First-principles data

DFT-r2SCAN gives disilicon dinitride oxide in Cmc2₁, #36 (sinoite structure, axes c < b < a, in tension along [001], other stresses relaxed) a length of the most stretched Si–N bond at 12.5% tensile strain of 1.848 Å, a length of the most stretched Si–N bond at 15% tensile strain of 1.890 Å, a length of the most stretched Si–N bond at 17.5% tensile strain of 1.943 Å, a length of the most stretched Si–N bond at 20% tensile strain of 2.011 Å, a length of the most stretched Si–N bond at 22.5% tensile strain of 2.091 Å and a length of the most stretched Si–N bond at 25% tensile strain of 2.184 Å.